First-principles data

## gallium aluminum sulfide GaAlS3 (C2/m, No. 12), point defect V_{S}^{0} (next to 3 Al and 1 Ga), pure-element reservoirs, 30-atom supercell
DFT (PBE) results
formation energy E_f: 2.31 eV

## hafnium zirconium titanium nitride HfZr3Ti2N6 (P-3m1, No. 164), point defect V_{Zr}^{0} (site 1 of 2), pure-element reservoirs, 48-atom supercell
DFT (PBEsol) results
formation energy E_f: 3.15 eV

## tantalum tungsten sulfide TaW3S8 (Pmm2, No. 25), point defect V_{S}^{0} (site 4 of 4), pure-element reservoirs, 24-atom supercell
DFT (PBE) results
remark: doubtful: it includes the strain energy of another functional's geometry
formation energy E_f: 3.09 eV

## hexagonal close-packed Y, point defect Y_{i}^{0}, pure-element reservoirs, 36-atom supercell
MEAM (force field) results
formation energy E_f: 3.47 eV

## aluminum nitride AlN, point defect V_{Al}^{0}, 36-atom supercell, N-rich conditions
DFT (LDA) results
remark: doubtful: it includes the strain energy of another functional's geometry
formation energy E_f: 6.22 eV

## hafnium zirconium oxide Hf3ZrO8 (Amm2, No. 38), point defect V_{Hf}^{0} (site 1 of 2), pure-element reservoirs, 24-atom supercell
LAK results
remark: doubtful: it includes the strain energy of another functional's geometry
formation energy E_f: 18.96 eV

## gallium aluminum oxide GaAlO3 (R-3, No. 148), point defect V_{Ga}^{0}, pure-element reservoirs, 40-atom supercell
DFT (PBEsol) results
formation energy E_f: 9.24 eV

## ZrSnS3Se (P3m1, No. 156), point defect S_{Sn}^{0}, pure-element reservoirs, 24-atom supercell
r2SCAN+rVV10 results
remark: doubtful: it includes the strain energy of another functional's geometry
formation energy E_f: 3.17 eV

## NbWS2Se2 (P-6m2, No. 187), point defect V_{Se}^{0}, pure-element reservoirs, 24-atom supercell
MACE-MPA-0 (machine-learned potential) results
remark: doubtful: it includes the strain energy of another functional's geometry
formation energy E_f: 2.14 eV

## LaSbTe (P4/nmm, No. 129), point defect V_{La}^{0}, pure-element reservoirs, 24-atom supercell
DFT (PBEsol) results
formation energy E_f: 6.06 eV

## Nb2SSe3 (P3m1), neutral Nb vacancy (next to 3 S and 3 Se), 24-atom cell, from the pure elements
r2SCAN+rVV10 results
remark: doubtful: it includes the strain energy of another functional's geometry
formation energy E_f: 4.97 eV

## intermetallic PtCu4 (Immm, No. 71), point defect Pt_{Cu}^{0} (next to 8 Cu and 4 Pt), 35-atom supercell, Cu-rich conditions
DFT (LDA) results
remark: doubtful: it includes the strain energy of another functional's geometry
formation energy E_f: 0.03 eV

## hafnium niobium nitride HfNbN2 (P-3m1, No. 164), point defect V_{Hf}^{0}, pure-element reservoirs, 32-atom supercell
revTPSS results
remark: doubtful: it includes the strain energy of another functional's geometry
formation energy E_f: 3.02 eV

## rock-salt AgCl (Fm-3m), neutral Ag interstitial, 32-atom cell, Ag-rich
DFT (r2SCAN) results
remark: doubtful: it includes the strain energy of another functional's geometry
formation energy E_f: 1.75 eV

## SnSb2S2Te2, point defect V_{Sb}^{0} (next to 3 S and 3 Te) in a sheet, biaxial strain ε∥ = -0.5%, cell size 28 atoms, pure-element references
DFT (PBEsol) results
formation energy E_f: 1.02 eV

## Ge3Si (P3m1), neutral Ge vacancy (site 6 of 6), 32-atom cell, Ge-rich
PET-MAD-S 1.6 (machine-learned potential) results
formation energy E_f: 2.64 eV

## Sn2SeTe (R-3m, No. 166), point defect Se_{i}^{0}, pure-element reservoirs, 28-atom supercell
DFT (r2SCAN) results
remark: doubtful: it includes the strain energy of another functional's geometry
formation energy E_f: 1.96 eV

## gallium aluminum arsenide Ga5AlAs6 (R3, No. 146), point defect As_{Al}^{0}, pure-element reservoirs, 48-atom supercell
DFT (LDA) results
remark: doubtful: it includes the strain energy of another functional's geometry
formation energy E_f: 2.05 eV

## Hf4CN2 (I4/mmm), neutral C vacancy, 35-atom cell, from the pure elements
PET-MAD-S 1.6 (machine-learned potential) results
formation energy E_f: 2.56 eV

## Sb4Se3Te3 (Pm), neutral Te-on-Se antisite (site 1 of 6), 40-atom cell, from the pure elements
SevenNet-l3i5+D3(BJ) (machine-learned potential) results
formation energy E_f: 0.27 eV

## In2Al3As4Sb (Cm, No. 8), point defect Al_{As}^{0} (site 3 of 4), pure-element reservoirs, 30-atom supercell
PET-OMat-S+D3(BJ) (machine-learned potential) results
formation energy E_f: 2.47 eV

## hafnium zirconium titanium oxide Hf2ZrTiO8 (Pmm2, No. 25), point defect V_{O}^{0} (site 8 of 8), pure-element reservoirs, 24-atom supercell
MACE-MPA-0 (machine-learned potential) results
formation energy E_f: 6.14 eV

## lead hafnium titanium oxide Pb5HfTi4O15 (Cm, No. 8), point defect V_{Ti}^{0} (site 2 of 4), pure-element reservoirs, 25-atom supercell
PET-OMat-S (machine-learned potential) results
formation energy E_f: 11.33 eV

## magnesium zinc oxide Mg4ZnO5 (R-3m, No. 166), point defect Li_{i}^{0}, pure-element reservoirs, 40-atom supercell
DFT (PBEsol) results
formation energy E_f: 3.35 eV